First-principles data

Sr4IrO6 (R-3c), Ni substituting for Ir, 1 in 4
functional: r2SCAN+rVV10
calculated largest eigenvalue gap in the neighborhood of the Fermi level: 2.245 eV
calculated HOMO-LUMO energy gap ΔE_HL: 0.000 eV

coesite (SiO2), Ir_Si (site 2 of 2), 1 in every 8 substituted
functional: DFT (PBEsol)
substitutional energy: 9.98 eV

rhombohedral Al7Ag (R-3m)
functional: HSEsol
calculated E_gap: 0.00 eV

tetragonal Al5Cu2Ni2Ru (P4/mmm)
functional: r2SCAN meta-GGA
density of states within about 0.2 eV of the Fermi energy: 0.303 states/eV per atom

hexagonal Al5V (P6_322)
functional: DFT (PBEsol)
remark: without LO-TO splitting
highest phonon wavenumber at q = 0 (without LO–TO splitting): 411 cm-1

monoclinic PdBaO3 (C2/m)
functional: HISS
calculated minimum vertical band gap: 4.327 eV

trigonal Pd2Si (P31m), Sb_Si (site 2 of 2), 1 in every 9 substituted
functional: optB86b-vdW
density of states within about 0.4 eV of the Fermi energy: 0.195 states/eV per atom

orthorhombic Ag2AsSe3 (Imm2)
functional: DFT-LDA
density of states within about 0.2 eV of the Fermi energy: 0.477 states/eV per atom

orthorhombic ordered Sn2CdTe1.5S1.5 (Amm2)
functional: DFT-LDA
density of states within about 0.4 eV of the Fermi energy: 0.197 states/eV per atom

cubic HgSnCs2Br6 (Fm-3m), Sb_Sn, 1 in every 4 substituted
functional: MACE-MPA-0 (machine-learned potential)
substitutional energy: 0.42 eV

monoclinic Ga5Mg (C2/m), B_i (q = 0), 36 atoms per supercell
functional: N12
density of states within about 0.4 eV of the Fermi energy: 0.369 states/eV per atom

hexagonal CdBaOPo (P6_3mc)
functional: PET-MAD-S 1.6 (machine-learned potential)
G_H: 19.97 GPa
Young's modulus (Voigt–Reuss–Hill average): 52.04 GPa
C11: 77.94 GPa
C12: 38.63 GPa
C13: 28.46 GPa
C33: 57.45 GPa

orthorhombic CsB3H8 (Cmcm), H_i (q = 0), 72 atoms per supercell
functional: DFT-LDA
total magnetization of the cell: 1 μB
largest local magnetic moment (spin contribution): 0.185 μB

Pd2BiO4 (P-1), Pt substituting for Pd (site 3 of 4), 1 in 8
functional: DFT (PBEsol)
density of states within about 0.4 eV of the Fermi energy: 0.252 states/eV per atom

cubic AlScYMg (F-43m), (110) facet, film thickness 7.5 Å
functional: vdW-DF3-opt2
remark: doubtful: it includes the strain energy of another functional's geometry
surface formation energy: 1.27 J m-2

cubic TlEr (Pm-3m), (110) facet, film thickness 5.3 Å
functional: r2SCAN meta-GGA
remark: doubtful
surface formation energy: 0.81 J m-2

cubic B4As3P (P-43m)
functional: r2SCAN meta-GGA
ΔH_f: -0.19 eV per atom

orthorhombic Sc2CaSiN4 (Cmcm), V_Sc (q = 0), 48 atoms per supercell
functional: DFT (PBEsol)
remark: doubtful: the moment doesn't fit the electron count, so bands are partly filled on this k-mesh
total magnetization of the cell: 1.678 μB
largest local magnetic moment (spin contribution): 0.357 μB

monoclinic Hf2VSe4S2 (C2/m)
functional: r2SCAN+rVV10
D_calc: 6.373 g/cm³
mean nearest-neighbour (NN) spacing: 2.504 Å
a: 6.239 Å
cell parameter along the b axis: 10.88 Å
c: 6.048 Å
β (conventional cell): 91.18 degrees

A15 W3Si (Pm-3n), Al_Si, 1 in every 8 substituted
functional: PET-OMAD-S (machine-learned potential)
substitutional energy: 0.19 eV

tetragonal Mn5Ta4Ti (P4/mmm)
functional: DFT (PBEsol)
cell volume per atom: 13.6 Å³ per atom

monoclinic Bi2Se3O10 (C2/c)
functional: SCAN+rVV10
calculated largest eigenvalue gap in the neighborhood of the Fermi level: 4.004 eV
calculated HOMO-LUMO energy gap ΔE_HL: 4.004 eV

rhombohedral Al3Cu2Ag3 (R3m), (11-20) facet, film thickness 5.7 Å
functional: BEEF-vdW
density of states within about 0.2 eV of the Fermi energy: 0.367 states/eV per atom

tetragonal ordered PdIn0.75Al0.25 (P4/mmm), Cd_In (next to 1 Al, 5 In and 8 Pd), 1 in every 12 substituted
functional: MS-B86bl
density of states within about 0.4 eV of the Fermi energy: 0.315 states/eV per atom